First-principles data

Compound & Case & Theory & Remark & Adsorption energy prior to reaction, negative for binding [eV] & Energy change on going from the separated reactants to the separated products [eV] & Reaction energy from separated reactants to separated products, best site found [eV] & pre-desorption reaction energy, from separated reactants to adsorbed products [eV] & Energy cost of desorbing the gaseous product from the surface [eV] \\
\hline
α-cristobalite SiO2(101) surface with a single-silanol density of 4.9 nm⁻² & reaction O-SbCl2* + H2S → O-SbCl(SH)* + HCl (co-reactant's ligand exchange; following O-H* + SbCl3 → O-SbCl2* + HCl; the grafted Sb is bonded to one O of the surface), lateral cell area of 1.63 nm² & r2SCAN+rVV10 & not checked against measurements & -0.46 & 0.33 & 0.24 & 0.00 & 0.32 \\